Calculated properties

Compound  Space group  Case  Functional  Remark  Net spin on the atom (in its Voronoi cell) [electrons]
diamond cubic Si  Fd-3m  Au on Si's site next to Bi on Si's site, charge +1, spin 3/2, about C3v symmetry, nucleus: Si with 3 Si at 2.34 Å and 1 Bi at 2.62 Å, 4.41 Å from the atom with the most spin, mean of 3 alike  DD-PBE0 on HSE06 geometries  the ground state is unsure  0.060